First-principles data

[LDA] Au in Fm-3m, +0.8% biaxial strain in the (001) plane: density of states within about 0.2 eV of the Fermi energy = 0.282 states/eV per atom, avg. Fermi velocity v_F = 13.43 10⁵ m/s, strain-induced change in total energy = 0.231 meV atom⁻¹, average in-plane stress (tensile positive) = 0.399 GPa
[LDA] Si4W3Zr in Pmm2, lattice fixed to that of ZrTi3Si4: density of states within about 0.2 eV of the Fermi energy = 0.703 states/eV per atom
[PBE] Al2Pt3Ti in P-3m1: density of states within about 0.2 eV of the Fermi energy = 0.543 states/eV per atom
[r²SCAN] PdHgPb4 in I422, +1% uniaxial strain along [001]: density of states within about 0.2 eV of the Fermi energy = 0.394 states/eV per atom, strain-induced change in total energy = 0.232 meV atom⁻¹, uniaxial tensile stress (negative in compression) = 0.373 GPa
[r²SCAN] PbSnTe2 in Pmma, (001)-plane biaxial strain: +0.5% (remark: doubtful): density of states within about 0.2 eV of the Fermi energy = 0.064 states/eV per atom
[PBEsol] hcp lutecium: density of states within about 0.2 eV of the Fermi energy = 1.590 states/eV per atom, avg. Fermi velocity v_F = 3.323 10⁵ m/s
[optB86b-vdW] Al4Ba in I4/mmm, at 2 GPa: density of states within about 0.2 eV of the Fermi energy = 0.261 states/eV per atom
[rev-vdW-DF2] Ga2Ge2Te5 in P-3m1, under biaxial strain of +3% in the (0001) plane, other dimensions fixed: density of states within about 0.2 eV of the Fermi energy = 0.389 states/eV per atom, average in-plane stress (tensile positive) = 2.624 GPa
[LDA] Fe3AlB in Pm-3m: density of states within about 0.2 eV of the Fermi energy = 0.734 states/eV per atom, spin polarization around the Fermi energy = -72.77 %, maximum local spin moment = 1.510 Bohr magnetons
[PBE] Ag3Pd3Sn2 in Pmm2, under biaxial strain of +3% in the (001) plane, other dimensions fixed: density of states within about 0.2 eV of the Fermi energy = 0.416 states/eV per atom, average in-plane stress (tensile positive) = 5.891 GPa
[LDA] PbRuS4 in Cmmm, at 2.5 GPa: density of states within about 0.2 eV of the Fermi energy = 0.928 states/eV per atom
[LDA] CdCu2O4Sn in P-3m1 (remark: doubtful: the average over energy may be far from the value at the Fermi level itself, and can even change the other way): density of states within about 0.2 eV of the Fermi energy = 0.479 states/eV per atom
[r²SCAN] Ga2PSb in R3m: density of states within about 0.2 eV of the Fermi energy = 0.020 states/eV per atom
[PBE] Au5Ni3 in P4mm (remark: doubtful): density of states within about 0.2 eV of the Fermi energy = 0.811 states/eV per atom, spin polarization around the Fermi energy = -30.94 %
[PBE] PtPdFe2 in P4mm: density of states within about 0.2 eV of the Fermi energy = 0.763 states/eV per atom, avg. Fermi velocity v_F = 3.613 10⁵ m/s, spin polarization around the Fermi energy = -50.56 %, maximum local spin moment = 2.895 Bohr magnetons, isotropically averaged Drude plasma energy = 5.864 eV, free-carrier plasma energy in the ab plane = 6.399 eV
[PBE] LiCuBi2S6 in R3: density of states within about 0.2 eV of the Fermi energy = 0.827 states/eV per atom, C11 = 59.78 GPa, C12 = 49.01 GPa, C13 = 39.90 GPa, C33 = 64.48 GPa, C44 = 5.92 GPa